orthorhombic ZnSb (space group Pbca); r²SCAN; lowest ω_opt(Γ) (< 0 if imaginary): 41.96 cm^-1
ordered Si₀.₁₂₅Ge₀.₈₇₅ (space group Amm2), +2% uniaxial strain along [010]; r²SCAN; computed band gap: 0.23 eV